tetragonal SrTiO₃, substitutional cobalt on the titanium site (CoTi), charge -1, spin 2, about C1 symmetry, nucleus: Ti with 6 O at 1.87 to 2.04 Å, 3.88 Å from the atom with the most spin
functional: HSE
remark: hardly checked against measurements for such a metal; the ground state is unsure; some of the distortion may be the host's own
principal ⁴⁷Ti hyperfine value (smallest in size): -1.28 MHz
principal ⁴⁷Ti hyperfine value (middle in size): -1.31 MHz
principal ⁴⁷Ti hyperfine value (largest in size): -2.17 MHz
core-polarization part of the isotropic ⁴⁷Ti hyperfine coupling: 0.17 MHz